AuPt3Sb8 in R-3, no. 148 was studied in DFT-PBEsol, where its average DOS within approximately ±0.4 eV of the Fermi level equals 0.307 states/eV per atom.
LuSe5 in Cmcm (at 3 GPa) was studied in TASK, where its average DOS within approximately ±0.4 eV of the Fermi level equals 0.403 states/eV per atom.